Computed values

We ran r2SCAN on Bi2Si3O9 (space group #176) and found that its theoretical density is 5.56 g cm⁻³, its formation energy with respect to competing phases is 3 meV/atom and its cohesive energy of the solid is 5.60 eV atom⁻¹.
When ZnHf2C (space group #63) is calculated with the Boltzmann equation for a metal (r2SCAN, scaled by Ziman's formula, with PBEsol's spin-orbit correction), the phonon-limited resistivity at 77 K from the Ziman formula (r2SCAN, including any spin-orbit correction) is 5.27 μΩ cm.
We ran rev-vdW-DF2 on AuSCl (space group #14) and found that its magnetization M is 0.0 Bohr magnetons per atom.
When ZrLaSbO6 (space group #149) is calculated with PBE0, the magnetization M is 0.0 Bohr magnetons per atom.